With PET-MAD-S 1.6 (machine-learned potential), we obtain for PdNb2Se5S in #8 (remark: doubtful: it includes the strain energy of another functional's geometry) an energy of mixing from PdNb2S6 and PdNb2Se6 in the C2/m structure of -0.149 meV/atom.